First-principles data

## a-InGaZnO (In:Ga:Zn = 2:3:1), H atom (of a hydroxyl; nearest O at 0.989 and 1.70 Å; its O has Ga at 1.87 Å (which has 4 O), In at 2.19 Å (6 O)) at interstitial H (charge -1; as a hydroxyl; nearest metals Ga at 2.5 Å, In at 2.7 Å, In at 2.8 Å, In at 3.0 Å and Ga at 3.0 Å)
HSE06 on r2SCAN geometries results
remark: such values missed their lab check, which had only other elements; a learned potential made the glass; it may ionize in a larger cell; metals trap two of the electrons, and in HSE06 such forms are almost never as stable as charge +1
C_Q(²H): 0.216 MHz
asymmetry parameter of the nuclear quadrupole interaction: 0.06

## amorphous ternary oxide containing indium and zinc in a mole ratio of 1 to 3, H atom (of a hydroxyl; nearest O at 0.990 and 1.84 Å; its O has Zn at 2.02 Å (which has 4 O), Zn at 2.06 Å (4 O), In at 2.20 Å (5 O)) at interstitial H (charge +1; as a hydroxyl; nearest metals Zn at 2.4 Å, Zn at 2.4 Å, Zn at 2.6 Å, Zn at 2.6 Å and In at 2.6 Å)
LAK on r2SCAN geometries results
remark: such values missed their lab check, which had only other elements; a learned potential made the glass
C_Q(²H): 0.219 MHz
asymmetry parameter of the nuclear quadrupole interaction: 0.06

## a-InGaZnO (In:Ga:Zn = 3:1:2), H atom (neighbours Ga at 1.73 Å (which has 4 O), In at 1.92 Å (4 O), In at 2.35 Å (6 O); nearest O at 2.28 and 2.37 Å) at interstitial H (charge -1; as H on metal; nearest metals Ga at 1.7 Å, In at 1.9 Å, In at 2.3 Å, Zn at 3.2 Å and Ga at 3.5 Å)
LAK on r2SCAN geometries results
remark: such values missed their lab check, which had only other elements; a learned potential made the glass; usually not the lowest form at this charge
C_Q(²H): -0.044 MHz
asymmetry parameter of the nuclear quadrupole interaction: 0.86

## a-InGaZnO (In:Ga:Zn = 1:1:2), H atom (neighbours Zn at 1.60 Å (which has 3 O), Zn at 1.85 Å (4 O); nearest O at 2.58 and 2.74 Å) at an O vacancy holding two H (charge 0; as two H on metals; the missing O was bonded to 1 Ga and 2 Zn; nearest metals Ga at 1.9 Å, Zn at 1.9 Å, Zn at 2.1 Å, Zn at 3.1 Å and Ga at 3.3 Å)
LAK on r2SCAN geometries results
remark: such values missed their lab check, which had only other elements; a learned potential made the glass
C_Q(²H): 0.065 MHz
asymmetry parameter of the nuclear quadrupole interaction: 0.37

## amorphous ternary oxide containing indium and gallium in a mole ratio of 2 to 1, H atom (of a hydroxyl; nearest O at 1.011 and 1.57 Å; its O has Ga at 1.93 Å (which has 6 O), In at 2.08 Å (5 O)) at an O vacancy holding two H (charge +2; as one H on metal and a hydroxyl; the missing O was bonded to 2 In and 2 Ga; nearest metals Ga at 1.8 Å, Ga at 1.9 Å, In at 2.7 Å, In at 3.2 Å and Ga at 3.5 Å)
LAK on r2SCAN geometries results
remark: such values missed their lab check, which had only other elements; a learned potential made the glass; includes a lasting rearrangement of the glass
C_Q(²H): 0.162 MHz
asymmetry parameter of the nuclear quadrupole interaction: 0.09

## amorphous InGaZnO4 with a low mass density of 5.24 g cm⁻³, H atom (neighbours Zn at 1.57 Å (which has 2 O), In at 2.09 Å (4 O); nearest O at 2.77 and 2.82 Å) at an O vacancy with one H 3.7 Å away (charge -1; as H on metal; the missing O was bonded to 1 In and 2 Zn; the metals nearest to the vacant site are In at 1.7 Å, Zn at 1.8 Å, Zn at 1.9 Å, Zn at 2.5 Å and Zn at 3.2 Å)
r2SCAN results
remark: such values missed their lab check, which had only other elements; a learned potential made the glass; metals trap two of the electrons, and in HSE06 such forms are almost never as stable as charge +1
C_Q(²H): 0.065 MHz
asymmetry parameter of the nuclear quadrupole interaction: 0.26

## amorphous In-Ga-Zn oxide (In:Ga:Zn = 5:1:6), H atom (neighbours In at 1.83 Å (which has 5 O); nearest O at 2.46 and 2.52 Å) at interstitial H (charge -1; as H on metal; nearest metals In at 1.8 Å, Ga at 2.2 Å, Zn at 2.6 Å, Zn at 2.7 Å and Ga at 2.9 Å)
LAK on r2SCAN geometries results
remark: such values missed their lab check, which had only other elements; a learned potential made the glass; usually not the lowest form at this charge
C_Q(²H): 0.039 MHz
asymmetry parameter of the nuclear quadrupole interaction: 0.24

## a-InGaZnO (In:Ga:Zn = 3:2:1), H atom (of a hydroxyl; nearest O at 1.008 and 1.63 Å; its O has Ga at 1.99 Å (which has 5 O), In at 2.25 Å (6 O), In at 2.28 Å (6 O)) at interstitial H (charge +1; as a hydroxyl; nearest metals In at 2.6 Å, In at 2.6 Å, Ga at 2.6 Å, Ga at 2.7 Å and In at 3.0 Å)
LAK on r2SCAN geometries results
remark: such values missed their lab check, which had only other elements; a learned potential made the glass
C_Q(²H): 0.176 MHz
asymmetry parameter of the nuclear quadrupole interaction: 0.08

## amorphous ternary oxide containing gallium and zinc in a mole ratio of 1 to 1, H atom (of a hydroxyl; nearest O at 0.970 and 2.42 Å; its O has Ga at 1.88 Å (which has 5 O), Zn at 2.12 Å (4 O)) at interstitial H (charge +1; as a hydroxyl; nearest metals Ga at 2.4 Å, Zn at 2.7 Å, Ga at 2.8 Å, Zn at 2.8 Å and Ga at 3.4 Å)
LAK on r2SCAN geometries results
remark: such values missed their lab check, which had only other elements; a learned potential made the glass
C_Q(²H): 0.286 MHz
asymmetry parameter of the nuclear quadrupole interaction: 0.06

## amorphous In-Ga oxide (In:Ga = 1:2), H atom (of a hydroxyl; nearest O at 0.971 and 2.37 Å; its O has Ga at 1.96 Å (which has 5 O), In at 2.23 Å (6 O)) at interstitial H (charge +1; as a hydroxyl; nearest metals Ga at 2.5 Å, Ga at 2.7 Å, Ga at 2.7 Å, In at 2.7 Å and Ga at 3.3 Å)
r2SCAN results
remark: such values missed their lab check, which had only other elements; a learned potential made the glass
C_Q(²H): 0.281 MHz
asymmetry parameter of the nuclear quadrupole interaction: 0.06

## amorphous In-Zn oxide (In:Zn = 1:2), H atom (neighbours Zn at 1.71 Å (which has 3 O), In at 2.04 Å (4 O), In at 2.13 Å (5 O); nearest O at 2.66 and 2.67 Å) at an O vacancy holding one H (charge -1; as H on metal; the missing O was bonded to 3 In and 2 Zn; nearest metals In at 1.8 Å, Zn at 2.1 Å, In at 2.3 Å, In at 2.8 Å and Zn at 2.9 Å)
HSE06 on r2SCAN geometries results
remark: such values missed their lab check, which had only other elements; a learned potential made the glass; it may ionize in a larger cell; metals trap two of the electrons, and in HSE06 such forms are almost never as stable as charge +1; the sign means little, as η is near 1
C_Q(²H): 0.043 MHz
asymmetry parameter of the nuclear quadrupole interaction: 0.90

## amorphous ternary oxide containing gallium and zinc in a mole ratio of 2 to 1, H atom (neighbours Ga at 1.55 Å (which has 3 O), Ga at 2.17 Å (4 O); nearest O at 2.42 and 2.63 Å) at an O vacancy with one H 3.4 Å away (charge +1; as H on metal; the missing O was bonded to 2 Ga and 1 Zn; the metals nearest to the vacant site are Ga at 1.7 Å, Ga at 2.0 Å, Zn at 2.1 Å, Ga at 3.3 Å and Zn at 3.4 Å)
r2SCAN results
remark: such values missed their lab check, which had only other elements; a learned potential made the glass
C_Q(²H): 0.074 MHz
asymmetry parameter of the nuclear quadrupole interaction: 0.16